Simulation summary

CuAl2 in I4/mcm, (310) surface, outer planes as cut: Al/Al/Cu2/Al at depths of 0.0/0.1/0.4/0.6 Å, axes: 6.0 × 6.0 × 4.9 Å
functional: RPBE//rev-vdW-DF2
remark: not checked against measurements
E_vac − E_F: 4.32 eV

CoSi in P213, (110) face, outer planes as cut: Co/Co/CoSi/Si at depths of 0.0/0.2/0.9/1.5 Å
functional: rev-vdW-DF2
remark: not checked against measurements
E_vac − E_F: 4.73 eV
experimental value: CoSi (P213): work function = 4.87 eV (polycrystal)

Al in Fm-3m, (331) surface, unreconstructed, vicinal to (111)
functional: RPBE on rescaled PBEsol geometries
remark: not checked against measurements
E_vac − E_F: 3.97 eV
experimental value: Al (Fm-3m): work function = 4.08 eV (approximate, electrode metal)

Mo in Im-3m, (833) face, unreconstructed, vicinal to (211)
functional: r2SCAN+rVV10 on rescaled PBEsol geometries
remark: not checked against measurements
E_vac − E_F: 4.05 eV
experimental value: Mo (Im-3m): work function = 4.3 eV (clean surface)

Cu_ML/W(110) (pseudomorphic)
functional: PBEsol
remark: the added element's arrangement is assumed
E_vac − E_F: 4.53 eV

Au(111) under 1.5% of biaxial tension
functional: r2SCAN+rVV10
E_vac − E_F: 5.15 eV

AlCu in C2/m, (310) face, outer planes as cut: Al/Al/Al/Cu at depths of 0.0/0.1/0.2/0.5 Å, axes: 12.1 × 4.1 × 6.9 Å
functional: rev-vdW-DF2
remark: not checked against measurements
E_vac − E_F: 4.57 eV

Cu in Fm-3m, (110) surface, unreconstructed
functional: RPBE on rescaled PBEsol geometries
remark: not checked against measurements
E_vac − E_F: 4.19 eV
experimental value: work function = 4.7 eV (fcc, (110) face)

AlNi in Pm-3m, (6 -1 1)-oriented surface, unreconstructed, vicinal to Al-ended (100), second lowest-energy edge termination in PBEsol at midway chemical potentials, whose least coordinated atom is Al with 6 neighbours, stoichiometric
functional: LDA on rescaled PBEsol geometries
remark: not checked against measurements
E_vac − E_F: 4.11 eV

pristine RuAl(110)
functional: PBEsol on r2SCAN+rVV10 geometries
E_vac − E_F: 4.80 eV

clean (111) surface of rhodium
functional: PBEsol on r2SCAN+rVV10 geometries
E_vac − E_F: 5.29 eV

NiSi in Pnma, (001) face, outer planes as cut: Si/Ni/Ni/Si at depths of 0.0/0.6/1.3/1.9 Å, axes: 5.2 × 3.4 × 5.6 Å
functional: rev-vdW-DF2
remark: not checked against measurements
E_vac − E_F: 4.72 eV
experimental value: NiSi (Pnma): work function = 4.82 eV

NbSi2 in P6422, (10-12) face, outer planes as cut: Si2/Si/NbSi/Nb at depths of 0.0/0.5/0.9/1.3 Å
functional: optB88-vdW//rev-vdW-DF2
remark: not checked against measurements
E_vac − E_F: 4.98 eV
experimental value: NbSi2 (P6222): work function = 4.2 eV

PtSi in Pnma, (101) face, outer planes as cut: Si/Si/Si/Si at depths of 0.0/0.7/1.5/2.2 Å, axes: 5.7 × 3.6 × 6.0 Å
functional: RPBE//rev-vdW-DF2
remark: not checked against measurements
E_vac − E_F: 4.78 eV
experimental value: PtSi (Pnma): work function = 5.4 eV (300 K)

ZrSi2 in Cmcm, (110) face, outer planes as cut: Zr/Si/Si/Si at depths of 0.0/0.5/1.2/1.6 Å, axes: 3.7 × 14.8 × 3.7 Å
functional: optB88-vdW//rev-vdW-DF2
remark: not checked against measurements
E_vac − E_F: 3.48 eV
experimental value: ZrSi2 (Cmcm): work function = 4.1 eV

TiAl3 in I4/mmm, (211) face, outer planes as cut: Ti/Al/Al/Al at depths of 0.0/0.4/0.8/1.3 Å, axes: 3.8 × 3.8 × 8.6 Å
functional: r2SCAN+rVV10//rev-vdW-DF2
remark: not checked against measurements
E_vac − E_F: 3.72 eV

HfSi in Pnma, (101) face, outer planes as cut: Hf/Hf/HfSi/Si at depths of 0.0/0.4/1.5/1.9 Å, axes: 6.9 × 3.8 × 5.2 Å
functional: r2SCAN+rVV10//rev-vdW-DF2
remark: not checked against measurements
E_vac − E_F: 3.78 eV

Co(0001) under 3% of biaxial compression
functional: r2SCAN+rVV10
E_vac − E_F: 5.22 eV

Al3Ni2 in P-3m1, (01-11) face, outer planes as cut: Al/Ni/Al/Ni at depths of 0.0/0.4/0.9/1.4 Å, axes: 4.0 × 4.0 × 4.9 Å
functional: optB88-vdW//rev-vdW-DF2
remark: not checked against measurements
E_vac − E_F: 4.52 eV

Al3V in I4/mmm, (001) face, outer planes as cut: Al2/AlV/Al2/AlV at depths of 0.0/2.1/4.1/6.2 Å, axes: 3.8 × 3.8 × 8.3 Å
functional: optB88-vdW//rev-vdW-DF2
remark: not checked against measurements
E_vac − E_F: 4.38 eV

Pt2Si in I4/mmm, (301) face, outer planes as cut: Si/Pt/Pt/Si at depths of 0.0/0.3/1.0/1.3 Å, axes: 4.0 × 4.0 × 6.0 Å
functional: r2SCAN+rVV10//rev-vdW-DF2
remark: not checked against measurements
E_vac − E_F: 5.13 eV
experimental value: Pt2Si (I4/mmm): work function = 5.6 eV

Ru in P63/mmc, (0001) face, unreconstructed
functional: PBEsol
remark: not checked against measurements
E_vac − E_F: 5.14 eV
experimental value: Ru (hcp, P63/mmc): work function = 5.4 eV (single crystal, (0001) face)

Rh2Si in Pnma, (011) face, outer planes as cut: Rh2/Si2/Si2/Rh2 at depths of 0.0/0.1/1.1/1.3 Å, axes: 5.5 × 3.9 × 7.4 Å
functional: rev-vdW-DF2
remark: not checked against measurements
E_vac − E_F: 4.63 eV

Pd2Si in P-62m, (10-11) surface, outer planes as cut: Pd/Pd/Pd/Si at depths of 0.0/0.3/0.8/1.0 Å
functional: RPBE//rev-vdW-DF2
remark: not checked against measurements
E_vac − E_F: 4.36 eV
experimental value: Pd2Si (P-62m): work function = 5.1 eV